DFT results

orthorhombic rhodium silicide (RhSi) (Pnma), Ag solute, Δμi ≤ 0 and vacancy E_f ≥ 0 as the only bounds on the rich limits, no limits from other compounds by RPBE on r²SCAN geometries (remark: not checked against measurements) => activation energy for interstitial diffusion at equilibrium under Rh-rich conditions, referenced to the most stable site 3.00 eV, activation energy for interstitial diffusion at equilibrium under Si-rich conditions, referenced to the most stable site 4.05 eV
cubic ruthenium monosilicide (RuSi) (Pm-3m), Mn solute, Δμi ≤ 0 and vacancy E_f ≥ 0 as the only bounds on the rich limits, no limits from other compounds by RPBE on r²SCAN geometries (remark: not checked against measurements) => activation energy for interstitial diffusion at equilibrium under Ru-rich conditions, referenced to the most stable site 6.15 eV, activation energy for interstitial diffusion at equilibrium under Si-rich conditions, referenced to the most stable site 6.62 eV
cubic trimolybdenum silicide (Mo3Si) (Pm-3n), Pt solute, Δμi ≤ 0 and vacancy E_f ≥ 0 as the only bounds on the rich limits, no limits from other compounds by DFT (r2SCAN) (remark: not checked against measurements; a lower, disordered structure isn't counted; this route is in doubt) => activation energy for interstitial diffusion at equilibrium under Mo-rich conditions, referenced to the most stable site 7.67 eV, activation energy for interstitial diffusion at equilibrium under Si-rich conditions, referenced to the most stable site 6.36 eV
cubic niobium monocarbide (NbC) (Fm-3m), Ni solute, Δμi ≤ 0 and vacancy E_f ≥ 0 as the only bounds on the rich limits, no limits from other compounds by optB86b-vdW on r²SCAN geometries (remark: not checked against measurements; this route is in doubt) => activation energy for interstitial diffusion at equilibrium under Nb-rich conditions, referenced to the most stable site 4.67 eV, activation energy for interstitial diffusion at equilibrium under C-rich conditions, referenced to the most stable site 4.55 eV